{"compound": "EuGe39Se32S8", "space_group": "P1", "method": "r2SCAN", "density [g/cm³]": 4.77, "energy above competing phases [meV/atom]": 83, "cohesive energy [eV/atom]": 3.45}
{"compound": "AgBe7S16TlZn7", "space_group": "Cm", "method": "r2SCANh", "calculated band gap with spin-orbit coupling [eV]": 2.04, "energy above competing phases [meV/atom]": 70}
{"compound": "Ta2Se", "space_group": "P4/nmm", "method": "r2SCAN", "net moment [μB per atom]": 0.00}
{"compound": "In4Mg3", "space_group": "I4/mmm", "system": "(1 1 0) surface", "method": "r2SCAN+rVV10", "surface energy [J/m²]": 0.71}
{"compound": "AcNbO4", "space_group": "P2/c", "method": "r2SCAN", "density [g/cm³]": 7.20, "energy above competing phases [meV/atom]": 23, "cohesive energy [eV/atom]": 6.94}
{"compound": "AlCoGeO5", "space_group": "P-1", "system": "(1 0 -2) surface, no spin", "method": "r2SCAN", "surface energy [J/m²]": 1.65}
{"compound": "cubic dizirconium carbide", "space_group": "Fd-3m", "method": "r2SCAN", "volume [Å³ per atom]": 17.5}
{"compound": "Pd9Sc2Ta", "space_group": "P4/mmm", "method": "r2SCAN", "energy of formation [eV per atom]": -0.77}
{"compound": "CsGe4Li12Na3O16", "space_group": "I4/m", "method": "DD-r2SCANH with spin-orbit coupling", "calculated band gap [eV]": 7.92}
{"compound": "C12F23Hg", "space_group": "P-1", "method": "rev-vdW-DF2", "density [g/cm³]": 2.45, "energy above competing phases [meV/atom]": 396}
{"compound": "As2Se2Te", "space_group": "C2/m", "method": "HSE06", "calculated band gap [eV]": 1.01, "expt.": "As2Se2Te (amorphous): optical gap 1.01 eV (optical absorption edge)"}
{"compound": "Pd5Cd", "space_group": "C2/m", "method": "LDA", "volume [Å³ per atom]": 14.7}
{"compound": "CdLi2SiTe4", "space_group": "C2/m", "system": "(2 2 -1) surface", "method": "r2SCAN+rVV10", "remark": "perhaps lowered by a distortion", "surface energy [J/m²]": 0.28}
{"compound": "cubic strontium magnesium molybdate", "method": "r2SCAN", "density [g/cm³]": 5.28, "cohesive energy [eV/atom]": 5.69}
{"compound": "Al4C7Si4", "space_group": "R-3m", "method": "r2SCAN", "volume [Å³ per atom]": 10.8}
{"compound": "LiZn3InS5", "space_group": "P1", "system": "(010) surface", "method": "r2SCAN", "surface energy [J/m²]": 0.61}